First-principles data

Task: estimate the GGA-PBEsol result for hexagonal Al₃ZnLa₃Si₂ (P6̄2m).
Answer: elastic stiffness constant C33 131.3 GPa, elastic stiffness constant C44 70.26 GPa, ν (Hill average) 0.280, longitudinal wave speed cL in a polycrystal 4.944 km/s, transverse sound velocity vt of the polycrystalline aggregate 2.735 km/s and Debye characteristic temperature from elastic data 325.1 K

Q: What does GGA-PBEsol give for tetragonal Mn₄UP₂ (P4₂/mnm)?
A: The elastic stiffness constant C33 is 371.1 GPa, the elastic stiffness constant C44 is 126.0 GPa and the ν (Hill average) is 0.359.

Q: What does DFT-LDA give for Li2TiF6 (P-31m)?
A: The elastic stiffness constant C33 is 157.5 GPa, the elastic stiffness constant C44 is 65.27 GPa, the ν (Hill average) is 0.244, the longitudinal wave speed cL in a polycrystal is 6.586 km/s, the transverse sound velocity vt of the polycrystalline aggregate is 3.833 km/s and the Debye characteristic temperature from elastic data is 598.3 K.

As measured, AlAs (F-43m) has a longitudinal speed of sound of 5.7 km/s (approximate, derived from GaAs/AlAs superlattice line frequencies with elastic model, along growth axis, Raman folded acoustic phonons). As measured, AlAs (sphalerite, F-43m) has a Debye temperature of 417 K. As measured, AlAs (zincblende, F-43m) has a Poisson's ratio of 0.26.
Q: What does r²SCAN give for wurtzite AlAs (P63mc)?
A: The elastic stiffness constant C33 is 161.0 GPa, the elastic stiffness constant C44 is 35.83 GPa, the ν (Hill average) is 0.258, the longitudinal wave speed cL in a polycrystal is 6.024 km/s, the transverse sound velocity vt of the polycrystalline aggregate is 3.440 km/s and the Debye characteristic temperature from elastic data is 400.8 K.

Q: What does r²SCAN give for tetragonal SrRbSb (P4/nmm)?
A: The elastic stiffness constant C33 is 27.39 GPa, the elastic stiffness constant C44 is 4.32 GPa, the ν (Hill average) is 0.304, the longitudinal wave speed cL in a polycrystal is 2.721 km/s, the transverse sound velocity vt of the polycrystalline aggregate is 1.443 km/s and the Debye characteristic temperature from elastic data is 133.9 K.

Q: What does GGA-PBEsol give for rhombohedral Pd₄PtSe₈ (R3̄m)?
A: The elastic stiffness constant C33 is 63.91 GPa, the elastic stiffness constant C44 is 13.62 GPa and the ν (Hill average) is 0.343.

Task: estimate the GGA-PBEsol result for trigonal Ga₂Au₂ScY (P3̄m1).
Answer: elastic stiffness constant C33 132.5 GPa, elastic stiffness constant C44 46.23 GPa, ν (Hill average) 0.279, longitudinal wave speed cL in a polycrystal 4.302 km/s, transverse sound velocity vt of the polycrystalline aggregate 2.381 km/s and Debye characteristic temperature from elastic data 295.7 K

Q: What does GGA-PBEsol give for hexagonal NiTiSi (P6̄2m)?
A: The elastic stiffness constant C33 is 298.2 GPa, the elastic stiffness constant C44 is 138.1 GPa, the ν (Hill average) is 0.263, the longitudinal wave speed cL in a polycrystal is 7.514 km/s, the transverse sound velocity vt of the polycrystalline aggregate is 4.262 km/s and the Debye characteristic temperature from elastic data is 603.3 K.

Q: What does GGA-PBEsol give for trigonal Sc₂BaS₃ (P3̄m1)?
A: The elastic stiffness constant C33 is 135.7 GPa, the elastic stiffness constant C44 is 68.07 GPa, the ν (Hill average) is 0.261, the longitudinal wave speed cL in a polycrystal is 5.783 km/s, the transverse sound velocity vt of the polycrystalline aggregate is 3.291 km/s and the Debye characteristic temperature from elastic data is 397.1 K.

Task: estimate the GGA-PBEsol result for tetragonal RhMoZr₆ (I4/mmm).
Answer: elastic stiffness constant C33 161.5 GPa, elastic stiffness constant C44 43.04 GPa, ν (Hill average) 0.330, longitudinal wave speed cL in a polycrystal 4.832 km/s, transverse sound velocity vt of the polycrystalline aggregate 2.435 km/s and Debye characteristic temperature from elastic data 300.7 K

Q: What does GGA-PBEsol give for hexagonal Sc₂MgB₆ (P6/mmm)?
A: The elastic stiffness constant C33 is 368.6 GPa, the elastic stiffness constant C44 is 151.6 GPa, the ν (Hill average) is 0.132, the longitudinal wave speed cL in a polycrystal is 11.15 km/s, the transverse sound velocity vt of the polycrystalline aggregate is 7.263 km/s and the Debye characteristic temperature from elastic data is 1111 K.

Task: estimate the r²SCAN result for tetragonal Zn₂CuY₃ (P4/mmm).
Answer: elastic stiffness constant C33 105.3 GPa, elastic stiffness constant C44 41.73 GPa, ν (Hill average) 0.273, longitudinal wave speed cL in a polycrystal 4.482 km/s, transverse sound velocity vt of the polycrystalline aggregate 2.505 km/s and Debye characteristic temperature from elastic data 296.3 K

Task: estimate the GGA-PBEsol result for trigonal NiSn₂F₆ (P3̄).
Answer: elastic stiffness constant C33 21.26 GPa, elastic stiffness constant C44 10.83 GPa, highest spin moment of any atom 1.655 Bohr magnetons, ν (Hill average) 0.214, longitudinal wave speed cL in a polycrystal 2.901 km/s and transverse sound velocity vt of the polycrystalline aggregate 1.750 km/s

Q: What does r²SCAN give for Cs2NiCl5 (I4mm)?
A: The elastic stiffness constant C33 is 19.11 GPa, the elastic stiffness constant C44 is 7.79 GPa, the highest spin moment of any atom is 0.851 Bohr magnetons, the ν (Hill average) is 0.282, the longitudinal wave speed cL in a polycrystal is 2.518 km/s and the transverse sound velocity vt of the polycrystalline aggregate is 1.388 km/s.

Task: estimate the GGA-PBEsol result for Sc2PdGa3 (P63/mmc).
Answer: elastic stiffness constant C33 214.6 GPa, elastic stiffness constant C44 65.05 GPa, ν (Hill average) 0.265, longitudinal wave speed cL in a polycrystal 5.383 km/s, transverse sound velocity vt of the polycrystalline aggregate 3.042 km/s and Debye characteristic temperature from elastic data 394.5 K

Q: What does GGA-PBEsol give for tetragonal Ru₅ZrSc₄ (P4/mmm)?
A: The elastic stiffness constant C33 is 287.1 GPa, the elastic stiffness constant C44 is 51.62 GPa, the ν (Hill average) is 0.321, the longitudinal wave speed cL in a polycrystal is 5.623 km/s, the transverse sound velocity vt of the polycrystalline aggregate is 2.889 km/s and the Debye characteristic temperature from elastic data is 381.6 K.

Task: estimate the GGA-PBEsol result for tetragonal Cs₂GeCl₅Br (I4mm).
Answer: elastic stiffness constant C33 16.21 GPa, elastic stiffness constant C44 7.32 GPa, ν (Hill average) 0.267, longitudinal wave speed cL in a polycrystal 2.311 km/s, transverse sound velocity vt of the polycrystalline aggregate 1.303 km/s and Debye characteristic temperature from elastic data 138.3 K

Q: What does r²SCAN give for tetragonal AlCd₂CuS₄ (I4̄)?
A: The elastic stiffness constant C33 is 87.56 GPa, the elastic stiffness constant C44 is 35.90 GPa, the ν (Hill average) is 0.344, the longitudinal wave speed cL in a polycrystal is 4.984 km/s, the transverse sound velocity vt of the polycrystalline aggregate is 2.430 km/s and the Debye characteristic temperature from elastic data is 291.9 K.

Q: What does GGA-PBEsol give for tetragonal AgCu₂Y₃ (P4/mmm)?
A: The elastic stiffness constant C33 is 118.2 GPa, the elastic stiffness constant C44 is 38.47 GPa, the ν (Hill average) is 0.307, the longitudinal wave speed cL in a polycrystal is 4.314 km/s, the transverse sound velocity vt of the polycrystalline aggregate is 2.275 km/s and the Debye characteristic temperature from elastic data is 274.3 K.

Task: estimate the r²SCAN result for hexagonal CuSrAs (P6̄m2).
Answer: elastic stiffness constant C33 107.5 GPa, elastic stiffness constant C44 32.59 GPa, ν (Hill average) 0.225, longitudinal wave speed cL in a polycrystal 4.669 km/s, transverse sound velocity vt of the polycrystalline aggregate 2.780 km/s and Debye characteristic temperature from elastic data 324.8 K

Task: estimate the GGA-PBEsol result for tetragonal MoTiC (I4₁md).
Answer: elastic stiffness constant C33 290.2 GPa, elastic stiffness constant C44 98.66 GPa, ν (Hill average) 0.325, longitudinal wave speed cL in a polycrystal 6.851 km/s, transverse sound velocity vt of the polycrystalline aggregate 3.489 km/s and Debye characteristic temperature from elastic data 500.0 K

Q: What does GGA-PBEsol give for tetragonal Cr₄V₅ (I4/mmm)?
A: The elastic stiffness constant C33 is 402.9 GPa, the elastic stiffness constant C44 is 31.59 GPa, the ν (Hill average) is 0.390, the longitudinal wave speed cL in a polycrystal is 6.563 km/s, the transverse sound velocity vt of the polycrystalline aggregate is 2.788 km/s and the Debye characteristic temperature from elastic data is 409.3 K.

Task: estimate the GGA-PBEsol result for LaPt4 (I4/mmm).
Answer: elastic stiffness constant C33 208.6 GPa, elastic stiffness constant C44 23.12 GPa, maximum zone-centre vibrational frequency of the computational cell 198.6 cm-1, ν (Hill average) 0.430, longitudinal wave speed cL in a polycrystal 3.519 km/s and transverse sound velocity vt of the polycrystalline aggregate 1.235 km/s

Q: What does GGA-PBEsol give for rhombohedral BiSnIn₂Au₂ (R3m)?
A: The elastic stiffness constant C33 is 89.60 GPa, the elastic stiffness constant C44 is 15.50 GPa, the ν (Hill average) is 0.405, the longitudinal wave speed cL in a polycrystal is 2.969 km/s, the transverse sound velocity vt of the polycrystalline aggregate is 1.185 km/s and the Debye characteristic temperature from elastic data is 136.8 K.